Computed values

According to optB88-vdW//r2SCAN+rVV10, an inhibitor layer of butylphosphonic acid (bound by BuPO3H2 → PC4H10O3* + ½ H2) on clean Pt(111) surface (slab cell with a surface area of 1.67 nm²) (remark: r2SCAN+rVV10 missed its lab check on layers' densities and losses) has a reaction energy per newly adsorbed molecule as the surface density rises from 3.6 to 4.2 molecules/nm² of -1.92 eV.
At the RPBE//r2SCAN+rVV10 level, an inhibitor layer of ethanethiol (bound by EtSH → C2H5S* + ½ H2) on clean TiN(100) surface (slab cell with a surface area of 1.78 nm²) (remark: r2SCAN+rVV10 missed its lab check on layers' densities and losses) shows a reaction energy per newly adsorbed molecule as the surface density rises from 0 to 0.6 molecules/nm² of -0.45 eV, a reaction energy per newly adsorbed molecule as the surface density rises from 0.6 to 1.1 molecules/nm² of -0.49 eV, a reaction energy per newly adsorbed molecule as the surface density rises from 1.1 to 1.7 molecules/nm² of -0.35 eV, a reaction energy per newly adsorbed molecule as the surface density rises from 1.7 to 2.2 molecules/nm² of -0.41 eV, a reaction energy per newly adsorbed molecule as the surface density rises from 2.2 to 3.4 molecules/nm² of -0.24 eV and a reaction energy per newly adsorbed molecule as the surface density rises from 4.5 to 5 molecules/nm² of 0.43 eV.
According to r2SCAN+rVV10 on rev-vdW-DF2 geometries, an ordered monolayer of the carboxylic acid C7H6O2 (R-COOH → RCOO* + H*, R = phenyl, H* on a surface anion) on bare anatase TiO2(101) (remark: not checked against measurements; a small difference, which magnifies errors; at one density or more, protons moved, so the layer isn't quite the equation's product) has an incremental reaction energy per added molecule (3.45 → 5.17 nm⁻², negative if exothermic) of -1.0 eV.
According to optB88-vdW//r2SCAN+rVV10, an inhibitor layer of thiophene (bound by thiophene → C4H4S*) on clean Ru(0001) surface (slab cell with a surface area of 1.57 nm²) (remark: r2SCAN+rVV10 missed its lab check on layers' densities and losses; a denser layer of further products may form) has a reaction energy per newly adsorbed molecule as the surface density rises from 1.9 to 2.5 molecules/nm² of -2.08 eV.
At the r2SCAN+rVV10 on rev-vdW-DF2 geometries level, an ordered monolayer of the thiol C12H23F3S (R-SH → RS* + ½ H2, R = 12,12,12-trifluorododecyl) on bare W(110) surface (remark: not checked against measurements; a small difference, which magnifies errors) shows an incremental reaction energy per added molecule (3.54 → 4.04 nm⁻², negative if exothermic) of -3.4 eV and an incremental reaction energy per added molecule (4.04 → 4.72 nm⁻², negative if exothermic) of -3.7 eV.
At the BEEF-vdW on rev-vdW-DF2 geometries level, an ordered monolayer of the sulfonic acid C6H6O3S (R-SO3H → RSO3* + H*, R = phenyl, H* on a surface anion) on pristine Cu2O(111) (remark: not checked against measurements; a non-stoichiometric surface may be more stable; a small difference, which magnifies errors; at one density or more, not every molecule is bonded to the surface; at one density or more, protons moved, so the layer isn't quite the equation's product; at one density or more, includes a rearrangement of the surface) shows an incremental reaction energy per added molecule (3.23 → 4.84 nm⁻², negative if exothermic) of 0.2 eV.
According to optB88-vdW//r2SCAN+rVV10, an inhibitor layer of methanesulfonic acid (bound by MeSO3H → CH3SO3* + ½ H2) on clean Cu(111) surface (slab cell with a surface area of 1.48 nm²) (remark: r2SCAN+rVV10 missed its lab check on layers' densities and losses) has a reaction energy per newly adsorbed molecule as the surface density rises from 4 to 4.7 molecules/nm² of -0.94 eV, a reaction energy per newly adsorbed molecule as the surface density rises from 4.7 to 5.4 molecules/nm² of -0.43 eV and a reaction energy per newly adsorbed molecule as the surface density rises from 5.4 to 6.1 molecules/nm² of 0.89 eV.
According to r2SCAN+rVV10, an inhibitor layer of ethanethiol (bound by EtSH + OH* → C2H5S* + H2O) on a-HfO2 (6.7 OH/nm²) (slab cell with a surface area of 1.19 nm²) (remark: this method missed its lab check on layers' densities and losses; one patch of a glass that a learned potential made) has a reaction energy per newly adsorbed molecule as the surface density rises from 0 to 0.8 molecules/nm² of 0.02 eV, a reaction energy per newly adsorbed molecule as the surface density rises from 0.8 to 1.7 molecules/nm² of 0.02 eV, a reaction energy per newly adsorbed molecule as the surface density rises from 1.7 to 2.5 molecules/nm² of -0.11 eV, a reaction energy per newly adsorbed molecule as the surface density rises from 2.5 to 3.3 molecules/nm² of 0.23 eV and a reaction energy per newly adsorbed molecule as the surface density rises from 3.3 to 4.2 molecules/nm² of 0.57 eV.
According to rev-vdW-DF2//r2SCAN+rVV10, an inhibitor layer of butanethiol (bound by BuSH + OH* → C4H9S* + H2O) on native cobalt oxide, modelled as wurtzite CoO(0001) with 5.7 bridging OH/nm² (slab cell with a surface area of 1.40 nm²) (remark: r2SCAN+rVV10 missed its lab check on layers' densities and losses; this method nearly closes the oxide's gap) has a reaction energy per newly adsorbed molecule as the surface density rises from 0 to 0.7 molecules/nm² of -0.94 eV, a reaction energy per newly adsorbed molecule as the surface density rises from 0.7 to 1.4 molecules/nm² of -0.93 eV, a reaction energy per newly adsorbed molecule as the surface density rises from 1.4 to 2.1 molecules/nm² of -0.96 eV, a reaction energy per newly adsorbed molecule as the surface density rises from 2.1 to 2.8 molecules/nm² of -0.92 eV, a reaction energy per newly adsorbed molecule as the surface density rises from 2.8 to 3.6 molecules/nm² of -0.42 eV and a reaction energy per newly adsorbed molecule as the surface density rises from 3.6 to 4.3 molecules/nm² of -1.04 eV.
According to rev-vdW-DF2, an ordered monolayer of the phosphonic acid C4H11O3P (R-PO(OH)2 → RPO3H* + H*, R = butyl, H* on a surface anion) on bare wurtzite ZnO(10-10) (remark: not checked against measurements; a small difference, which magnifies errors; at one density or more, protons moved, so the layer isn't quite the equation's product) has an incremental reaction energy per added molecule (2.39 → 2.98 nm⁻², negative if exothermic) of -3.3 eV.
At the r2SCAN+rVV10 level, an inhibitor layer of aniline (bound by aniline → C6H6N* + H*, opening a bond of the surface) on hydrogen-passivated Si0.5Ge0.5(100)-(2×1) surface with a single H on every dimer atom (slab cell with a surface area of 1.22 nm²) (remark: this method missed its lab check on layers' densities and losses; this layer may not form) shows a reaction energy per newly adsorbed molecule as the surface density rises from 0 to 0.8 molecules/nm² of -0.52 eV, a reaction energy per newly adsorbed molecule as the surface density rises from 0.8 to 1.6 molecules/nm² of -0.82 eV, a reaction energy per newly adsorbed molecule as the surface density rises from 1.6 to 2.4 molecules/nm² of -0.34 eV and a reaction energy per newly adsorbed molecule as the surface density rises from 2.4 to 3.3 molecules/nm² of -0.41 eV.
At the BEEF-vdW on rev-vdW-DF2 geometries level, an ordered monolayer of the alkene C13H26 (Si-H* + R-CH=CH2 → Si-CH2CH2R*, R = undecyl) on H-terminated Si(111) (one H per surface Si atom) (remark: not checked against measurements; a small difference, which magnifies errors) shows an incremental reaction energy per added molecule (3.13 → 3.91 nm⁻², negative if exothermic) of -1.0 eV and an incremental reaction energy per added molecule (3.91 → 5.21 nm⁻², negative if exothermic) of 2.5 eV.